{"formula": "M'-type dysprosium tantalate", "xc": "DFT (PBEsol)", "remark": "not the ground state; doubtful: the cells may be in different spin or electronic states, so their differences needn't come from the stated change", "mean distance from Ta to its 6 nearest neighbours [Å]": 2.013}
{"formula": "LaScTaNbO8", "sg": "Cm", "xc": "DFT (PBEsol)", "mean distance from Ta to its 6 nearest neighbours [Å]": 1.989, "mean distance from Nb to its 6 nearest neighbours [Å]": 1.990}
{"formula": "YScTa2O8", "sg": "P2", "xc": "DFT (r2SCAN)", "mean distance from Ta to its 6 nearest neighbours [Å]": 2.007}
{"formula": "ordered AlTa₀.₇₅Nb₀.₂₅O₄", "sg": "Immm", "xc": "DFT (r2SCAN)", "mean distance from Ta to its 6 nearest neighbours [Å]": 1.982}
{"formula": "NbMoTaVS₈", "sg": "Pmmm", "xc": "DFT (PBE)", "mean distance from Ta to its 6 nearest neighbours [Å]": 2.450}
{"formula": "HfTaNbTiO8", "sg": "Cmm2", "xc": "DFT (PBE)", "mean distance from Ta to its 6 nearest neighbours [Å]": 2.010}
{"formula": "Ta₂VNb₃C₆", "sg": "C2/m", "xc": "DFT (PBEsol)", "mean distance from Ta to its 6 nearest neighbours [Å]": 2.200, "mean distance from V to its 6 nearest neighbours [Å]": 2.165}
{"formula": "M'-lutetium tantalate", "sg": "P2/c", "xc": "DFT (r2SCAN)", "mean distance from Ta to its 6 nearest neighbours [Å]": 2.020}